Simulation summary

compound, symmetry, system, functional, remark, magnetic moment [Bohr magnetons per atom], expt.
CoNi5, P4/mmm, biaxially strained by +1% in the (001) plane, GGA-PBEsol, -, 0.79, -
PdFeCl4, I-4, 90° spin spiral, GGA-PBEsol, -, 0.00, -
ordered RePtSe2.5Te1.5, P3m1, -, LDA, -, 0.15, -
CrAl3, I4/mmm, -, PBEsol+SOC, -, 0.00, -
CsRbMnCl4Br2, I-4m2, at the lattice parameters of CsKMnCl4Br2, TASK, -, 0.33, -
Sr3NiPtO6, R-3c, -, GGA-PBEsol, -, 0.18, -
Fe2Pt2Pd5, C2/m, alternating spin-up and spin-down (110) planes, GGA-PBEsol, -, 0.00, -
VTaO4, P2/c, -, r²SCAN, -, 0.33, -
FeCo2Pt5, Cm, -, r²SCAN, -, 1.18, -
CoIn, Pm-3m, -, HSE, -, 0.92, -
L12 FePt3, -, "+1.6% uniaxial deformation along [111], cell otherwise fixed", r²SCAN, not the ground state, 1.18, "unstrained FePt3 (disordered, Fm-3m): saturation moment per atom = 1 μB (disordered by plastic deformation, 24.9 at.% Fe)"
Mn2C, Pnnm, -, r²SCAN, -, 1.78, -